Computed values

We ran r2SCAN+rVV10 on an O atom (bonded to H and C, and to Ta of the surface; donating an H bond to O) of intact adsorbed acetylacetone (enol) on bare cubic TaN(100), distorted (coverage 0.65 per nm²) (remark: the thin slab distorts; the surface is metastable, as it has a lower form; at best metastable, as a reacted form is lower) and found that its O–H bond length is 0.98 Å, its O–C bond length is 1.53 Å, its O(adsorbate)-Ta(surface) bond distance is 2.23 Å, its H-bond distance between its own H and the accepting O atom is 1.81 Å and its height above the topmost non-hydrogen atom of the adsorbate-free surface is 1.4 Å.
We ran r2SCAN+rVV10 on Mo_3/1T-HfS<sub>2</sub> (monolayer) (most stable configuration found, no reaction with the surface) (remark: this method missed its lab check; rests on an intact structure that is metastable against reacting with the surface) and found that its average adatom–adatom binding energy per atom of the cluster, isolated-adatom reference (positive = attractive) is 0.08 eV, its energy to remove one atom from the cluster as an isolated adatom is 0.84 eV, its energy per atom relative to the bulk metal is 2.83 eV and its average binding energy per atom of the supported cluster, free-atom reference (positive = bound) is 3.16 eV.
When gaseous Sc(SH) (name: (sulfanyl)scandium) is calculated with binary-encounter-Bethe (BEB) theory on Hartree-Fock orbitals with an ωB97M-V threshold (remark: not checked against measurements; Hartree-Fock's electronic state may differ from DFT's; a ground state's spin is unsure; spin-contaminated), the 8 eV total electron ionisation (EI) cross-section is 0.692 Å², the 10 eV total electron ionisation (EI) cross-section is 1.51 Å², the 12 eV total electron ionisation (EI) cross-section is 2.72 Å², the 15 eV total electron ionisation (EI) cross-section is 4.37 Å², the 20 eV total electron ionisation (EI) cross-section is 6.41 Å² and the 30 eV total electron ionisation (EI) cross-section is 8.35 Å².
We ran scalar-relativistic r2SCAN on the isolated neutral Cr–Sn diatomic system (lowest unrestricted SCF solution located) and found that its difference between the numbers of majority- and minority-spin electrons at 0.8 Å is 0.00, its difference between the numbers of majority- and minority-spin electrons at 0.9 Å is 0.00 and its difference between the numbers of majority- and minority-spin electrons at 1.3 Å is 4.
We ran r2SCAN+rVV10 on the band of the Si-H stretch of SiH2 bonded to two Si (2 modes per cell) at the reacting site after the step Si2H6(g) → Si2H5* + H* (at the two atoms of one dimer (bare Si and bare Si)) on clean Si0.75Ge0.25(001)-2×1 (2.4 nm² cell) (remark: the product may have lower forms) and found that its ⟨d⟩ of the stretching bonds is 1.488 Å and its longitudinal interatomic force constant (Cartesian IFC) of the bond is 16.4 eV/Å².
When the reaction Ru(tmm)(CO)3 → Ru(tmm)(CO)2* + CO* (Ru(tmm)(CO)3 = tricarbonyl(trimethylenemethane)ruthenium) at a full inhibitor layer of trimethoxy(propyl)silane (bound by Si(nPr)(OMe)3 → SiC5H13O2* + CH3O*; 1.7 per nm²) on bare TiN(100) (1.78 nm² cell, gas at 10 Pa) is calculated with transition-state theory on optB88-vdW//r2SCAN+rVV10 (remark: not checked against measurements; its electronic state is in doubt; no saddle was found; the products lie above the transition state; with estimated vibrations), the log10 of the gross forward rate per site in s⁻¹ at 250 °C, not corrected for the reverse reaction is -0.9.
When tailed-C7 adsorbed on Ru(10-15) (tailed-C7: a ring of six bare carbon atoms with a seventh on it) is calculated with RPBE//rev-vdW-DF2 (remark: the same calculation in rev-vdW-DF2 missed its lab check), the formation energy relative to CH<sub>4</sub>(g) and H<sub>2</sub>(g) is 12.81 eV.
We ran HISS on an O vacancy near the interface of amorphous HfO2 on amorphous In2O3 (6.5 Å into the amorphous In2O3 from interface 1) (remark: one site in one model; one charge is only metastable; the glass itself may hold the carrier; the same calculation in HSE06 missed its lab check) and found that its thermodynamic charge-state transition energy (+1/0) measured from the valence band top of amorphous In<sub>2</sub>O<sub>3</sub> is 3.11 eV.
We ran PBE0-D3(BJ)//ωB97X-D3(BJ) on gaseous ZnF2 (name: zinc difluoride) and found that its vertical ionization potential is 13.22 eV.
When CoSi<sub>2</sub> (Fm-3m) (cubic fluorite phase, isotropic in-plane tensile strain in (100), stress-free along the normal) is calculated with DFT (r2SCAN) (remark: past the first instability in r2SCAN), the dilatation (V − V<sub>0</sub>)/V<sub>0</sub> at ε<sub>biaxial</sub> = 26% is 39.7 %, the dilatation (V − V<sub>0</sub>)/V<sub>0</sub> at ε<sub>biaxial</sub> = 28% is 43.4 % and the dilatation (V − V<sub>0</sub>)/V<sub>0</sub> at ε<sub>biaxial</sub> = 30% is 47.2 %.
We ran PBE0-D3(BJ)//ωB97X-D3(BJ) on the Ir(CO)<sub>3</sub> + H⁻ channel of DEA to gaseous IrH(CO)<sub>3</sub> (remark: not checked against measurements) and found that its thermodynamic threshold energy at 0 K is 2.66 eV.
When an I atom (bonded to C, and to Hf of the surface) of intact adsorbed EtI on amorphous HfO<sub>2</sub> with a surface OH density of 6.7 nm⁻² (coverage = 0.84/nm2) is calculated with r2SCAN ΔSCF on r2SCAN+rVV10 geometries (remark: its lab check passed, but had no case like this; one small patch, and a learned potential made the glass), the I 3d5/2 BE (vs. E<sub>vac</sub> of the adsorbate-free surface, one-point calibration to experiment) is 625.38 eV.